1. In3BiS2SeTe3 (Imm2): DFT-r2SCAN (remark: doubtful: the cell and its end members may not have kept one structure) In4S2SeTe3–Bi4S2SeTe3 mixing energy (Imm2 endmembers as reference) 2.818 meV/atom